formula; symmetry; case; method; remark; near-Fermi-level density of states (DOS, window half-width ≈ 0.2 eV) [states/eV per atom]
CSi₂(100) surface; I-4m2; 8.1-Å-thick slab; HSE06; -; 0.129
Cu₂Ni₂Ru; R-3m; -; r²SCAN+rVV10; -; 0.799
Ni₂PdZn₃; -; thin (110)-oriented layer, approx. thickness 8 Å, Mn instead of the outermost Ni; r²SCAN; doubtful; 0.472
Ta3MoSi2; Fmm2; (110) surface, 8.7 Å film; HSE06; -; 0.395
AlCu₃(11-20) surface; P3m1; 4.0-Å-thick slab; PBEsol; -; 0.487
BaBiIn₃; -; thin (100)-oriented layer, with a thickness of about 7 Å; PBEsol+D3(BJ); doubtful; 0.506
Hf₃S₄Te₂; C2/m; -; r²SCAN+D3(BJ); -; 0.098
Co3Zn2Ge2; R-3m; (0001) surface, 19.3 Å film; rVV10; -; 0.620
Mg2YNi; Cmcm; (110) surface, 11.1 Å film; r²SCAN+rVV10; -; 0.707
BiTaTi₂; -; thin (110)-oriented layer, approx. thickness 12 Å, Sb instead of the outermost Bi; HSE06; -; 0.530
Co₂TaTi(110) surface; P4/mmm; 8.0-Å-thick slab; MS0; -; 0.845
YFePdSi2; I-4m2; (100) surface, 5.9 Å film; r²SCAN; doubtful; 0.693
Cu₄La₃Pt₂(110) surface; C2/m; 7.9-Å-thick slab; WC; -; 0.623
ZrB12; Fm-3m; (001) surface, 3.7 Å film; PBEsol; -; 0.496
Pt4Zn3Ga; I4/mmm; (100) surface, 6.0 Å film; PBEsol; -; 0.407
AlLa₂Pd₆(0001) surface; R-3m; 11.6-Å-thick slab; r²SCAN; -; 0.342
GaMg₈(001) surface; I4/mmm; 8.8-Å-thick slab; WC; doubtful; 0.473
Cu₆Zn(10-11) surface; R-3; 12.7-Å-thick slab; vdW-DF3-opt2; -; 0.310
InMgPt; -; thin (110)-oriented layer, approx. thickness 11 Å, Cd instead of the outermost In; TM; -; 0.464
AlIn₃N₃P; P3m1; -; HSE06; -; 0.065
Au₂Sb(0001) surface; P6₃/mmc; 17.1-Å-thick slab; LDA; -; 0.478
AuPdSbSn(11-20) surface; P3m1; 4.2-Å-thick slab; HSE06; -; 0.404
Rh2AgZn3; P4/mmm; (101) surface, 11.5 Å film; HISS; -; 0.253
AgPd₄Sn; -; thin (100)-oriented layer, ca. 8 Å thick, in the ordered crystal's own setting, outermost Pd sites occupied by Au; TM; doubtful; 0.346